First-principles data

r2SCAN+rVV10 predicts that BaMnIn3 [Pm-3m, no. 221] has a mean atomic volume of 27 Å³/atom. PET-OMat-S+D3(BJ) (machine-learned potential) predicts that Cu2ZrSe3 [P21/m, no. 11] has a mean atomic volume of 20 Å³/atom. r2SCAN+D3(BJ)-ATM gives RbNbAsO5Cl [P4/nmm] a mean atomic volume of 19 Å³/atom. PET-MAD-S 1.6 (machine-learned potential) predicts that PdBiAs [P213, no. 198] has a mean atomic volume of 22 Å³/atom. HSE06 hybrid DFT gives ScFe2GeC [Cmcm] (remark: doubtful) a mean atomic volume of 14 Å³/atom. HSE06 hybrid DFT gives Ce2N2Se [P-3m1, no. 164] a mean atomic volume of 18 Å³/atom. MACE-MPA-0+D3(BJ) (machine-learned potential) predicts that Zr2N2O [I4/mmm, no. 139] has a mean atomic volume of 18 Å³/atom. DFT (PBEsol) predicts that ordered MgGeSeS0.5Te1.5 [Cm, no. 8] has a mean atomic volume of 25 Å³/atom. HISS+SOC predicts that CaPd2Au4 [I4/mmm, no. 139] has a mean atomic volume of 19 Å³/atom. EAM (force field) gives Ta2Mo3 [P4/mmm, no. 123] a mean atomic volume of 16 Å³/atom. DFT (PBEsol) predicts that W2CoNi4Cu [P4/mmm, no. 123] has a mean atomic volume of 12 Å³/atom. HSE06 hybrid DFT gives HfTa3Pt4Si4 [Pm] a mean atomic volume of 15 Å³/atom. DFT-LDA gives Cu5Sb [C2/m, no. 12] a mean atomic volume of 13 Å³/atom. DFT (PBEsol) gives Pd4MgAl3 [Im-3m, no. 229] a mean atomic volume of 14 Å³/atom. MACE-MPA-0 (machine-learned potential) gives Sr3Au2SnPb3 [Cm, no. 8] (remark: doubtful: this method may have relaxed the cell to another structure than the given one) a mean atomic volume of 31 Å³/atom. r2SCAN meta-GGA gives α-UB2C a mean atomic volume of 11 Å³/atom.